Simulation summary

| Compound | Space group | Case | Method | Remark | Surface energy [J/m2] |
|---|---|---|---|---|---|
| Na4AgAu(101) slab | P4/mcc | - | r2SCAN | - | 0.4 |
| MgBeGeSiN4(100) slab | Pc | - | r2SCAN | - | 2.1 |
| TiSi39C40(021) slab | Pmm2 | - | r2SCAN | may be polar | 3.9 |
| indium monoselenide(11-2) slab | Cc | - | r2SCAN | perhaps lowered by a distortion | 0.2 |
| In3Al2BiSb4(01-12) slab | R3m | - | r²SCAN+rVV10 | may be polar | 0.7 |
| Ac2Po3S2(010) slab | Cmcm | - | r2SCAN | - | 0.1 |
| Cs4GaAlBi4 | P21/m | (100) surface | r2SCAN | - | 0.2 |
| AgGe2AsP2 | Cmc21 | (100) surface | r²SCAN+rVV10 | - | 0.7 |
| KCu2SiS2F3 | P-4 | (113) surface | r2SCAN | may be polar | 0.3 |
| yttrium tetraboride(221) slab | P4/mbm | - | r2SCAN | - | 2.0 |
| InAlF4 | Cc | (001) surface | r2SCAN | may be polar | 1.6 |
| wolframite indium tantalate(010) slab | P2/c | - | r2SCAN | - | 1.0 |
| LiPd3H4(111) slab | Pm-3m | - | r2SCAN | - | 0.7 |
| PbZrO3 | R3m | (11-26) surface | r2SCAN | - | 1.1 |
| Ca3As2O6 | P-1 | (010) surface | r2SCAN | - | 0.4 |
| wurtzite iron mononitride(10-10) slab | - | spin-restricted | PBEsol | - | 1.2 |